Calculated properties

compound & case & functional & remark & result \\
\hline
clean W(110) surface & reaction [C4H9S]* + HfCp2Cl2 → Cl* + [C4H9S]Hf(C5H5)2Cl (HfCp2Cl2 = dichlorobis(cyclopentadienyl)hafnium) at a full inhibitor layer of butanethiol (bound by BuSH → C4H9S* + ½ H2; 6.1 per nm²), less one molecule per cell,, A = 1.48 nm² per cell & rev-vdW-DF2//r2SCAN+rVV10 & not checked against measurements; from a constrained structure, not a true saddle; the reference layer relaxed to a lower form & transition-state energy (relative to the separated reactants) 4.58 eV; activation barrier (from the adsorbed state) 5.13 eV \\
a-HfO₂ with an OH site density of 6.7 sites/nm² & reaction O-H* + LaCp3 → O-La(C5H5)2* + CpH (LaCp3 = tris(cyclopentadienyl)lanthanum) at a full inhibitor layer of (dimethylamino)trimethylsilane (bound by SiMe3(NMe2) + H* → SiC3H9* + C2H7N; 2.5 per nm²), A = 1.19 nm² per cell & r2SCAN+rVV10 & not checked against measurements; one patch of a glass that a learned potential made & transition-state energy (relative to the separated reactants) 1.01 eV; activation barrier (from the adsorbed state) 2.14 eV; shift of the transition-state energy by the inhibitor (inhibited less uninhibited surface, each at its best site) 2.14 eV; reaction energy (from the separated reactants to the adsorbed products) 0.56 eV; reaction energy (from the separated reactants to the separated products) -0.17 eV \\